Computed values

Formula, Symmetry, Case, Functional, Remark, Result
full-Heusler TiMn2Ge, Fm-3m, -, r2SCAN meta-GGA, doubtful, average DOS within approximately ±0.2 eV of the Fermi level 0.622 states/eV per atom; mean Fermi speed 2.948 10⁵ m/s; degree of spin polarisation around E_F 21.66 %; highest spin moment of any atom 2.615 μB
rhombohedral CuCo3(11-20) slab, #166, 7.4 Å slab, HSE06 hybrid DFT, "doubtful: the cells may be in different spin or electronic states, so their differences needn't come from the stated change", average DOS within approximately ±0.2 eV of the Fermi level 0.213 states/eV per atom; degree of spin polarisation around E_F 27.56 %; highest spin moment of any atom 2.257 μB
trigonal Co4Ru3Ge2Si2, #156, "Fe_Ru (7-fold site), 1 of 9 replaced", DFT (PBEsol), -, average DOS within approximately ±0.4 eV of the Fermi level 1.004 states/eV per atom; degree of spin polarisation around E_F -8.61 %; highest spin moment of any atom 1.716 μB
Ti2Nb3N5, C2/m, "(001) surface, 9.7 Å film", r2SCAN meta-GGA, -, surface energy σ 1.96 J/m^2